Simulation summary

- HfF4(100) surface, top Hf atom (originally bonded to 6 F) carrying 2 HCOO (the surface has 2 F fewer), surface area of 1.52 nm² per cell: r2SCAN+rVV10 Bader partial charge on the hafnium atom 2.89 e, total Bader charge of the ligands -1.32 e, Δz of the Hf atom (positive outward) 0.01 Å, smallest bond length linking the hafnium atom to the surface 2.05 Å, residual coordination number of the Hf atom to the surface 5
- chlorinated monoclinic HfO2(-111), with 9.2 Cl per nm², top Hf atom (originally bonded to 4 O and 3 Cl) carrying 2 py (py = pyridine), 1.31 nm² cell: r2SCAN+rVV10 (remark: a state may be metastable; crowded by its periodic images; includes the strain of a crowded layer) Bader partial charge on the hafnium atom 2.54 e, total Bader charge of the ligands 0.21 e, Δz of the Hf atom (positive outward) 4.16 Å, smallest bond length linking the hafnium atom to the surface 2.53 Å, residual coordination number of the Hf atom to the surface 1
- F-terminated m-HfO2(-111) (18.3 F nm⁻²), top Hf atom (originally bonded to already come out onto the surface, 6.3 Å from its site, and has 6 F) carrying 1 CO, restructured surface, 1.31 nm² supercell: r2SCAN+rVV10 (remark: a state may be metastable; the surface has many rebuilt forms, and lower ones may exist; the surface is metastable, as it has a lower form) Bader partial charge on the hafnium atom 2.84 e, total Bader charge of the ligands 0.08 e, Δz of the Hf atom (positive outward) -0.65 Å, smallest bond length linking the hafnium atom to the surface 2.06 Å, residual coordination number of the Hf atom to the surface 4
- tetragonal BaTiO3 [P4mm], Hf on Ba's site: r2SCAN meta-GGA (remark: the perfect host is probably unstable at 0 K) hafnium Bader net charge at a total defect charge of +2 2.68 e
- HfF4(100) surface, top Hf atom (originally bonded to 6 F) carrying 3 SCH3 (the surface has 3 F fewer), surface area of 1.52 nm² per cell: r2SCAN+rVV10 (remark: a state may be metastable) Bader partial charge on the hafnium atom 2.57 e, total Bader charge of the ligands -1.47 e, Δz of the Hf atom (positive outward) 0.18 Å, smallest bond length linking the hafnium atom to the surface 2.06 Å, residual coordination number of the Hf atom to the surface 4
- Hf on Mo's site in free-standing monolayer 2H-MoS2: HSE06 hybrid DFT (remark: such sites, shapes and spins missed their lab check) net atomic charge of Hf from Bader analysis, charge state -1 1.98 e, total magnetic moment (spin only) in charge state -2 0.0 Bohr magnetons, nearest-neighbor Hf–S distance in charge state -2 2.49 Å, net atomic charge of Hf from Bader analysis, charge state -2 1.96 e
- ferroelectric LiTaO3 [R3c], Hf on Ta's site: r2SCAN meta-GGA hafnium Bader net charge at a total defect charge of +3 2.68 e, hafnium Bader net charge at a total defect charge of -1 2.72 e
- InAl7N8 [Cm], Hf on Al's site, an ordered alloy, on the 4b site with 4 N neighbours at a mean 1.89 Å: r2SCAN meta-GGA hafnium Bader net charge at a total defect charge of +1 2.33 e
- α-Ga2O3 [R-3c], hafnium on the gallium site (Hf_Ga): r2SCAN meta-GGA hafnium Bader net charge at a total defect charge of +1 2.71 e
- amorphous HfOF2, top Hf atom (originally bonded to 6 F) carrying 3 Cl (the surface has 3 F fewer), 1.39 nm² cell: r2SCAN+rVV10 (remark: one site of one small amorphous model) Bader partial charge on the hafnium atom 2.66 e, total Bader charge of the ligands -1.89 e, Δz of the Hf atom (positive outward) -0.05 Å, smallest bond length linking the hafnium atom to the surface 1.97 Å, residual coordination number of the Hf atom to the surface 3
- bixbyite In2O3, hafnium on the indium site (Hf_In), substitutional on Wyckoff letter d (multiplicity 24), surrounded by 6 oxygen atoms averaging 2.19 Å away: r2SCAN meta-GGA hafnium Bader net charge at a total defect charge of +1 2.71 e
- zinc-blende GaAs, hafnium on the gallium site (Hf_Ga): r2SCAN meta-GGA hafnium Bader net charge at a total defect charge of +1 1.83 e, hafnium Bader net charge at a total defect charge of 0 1.65 e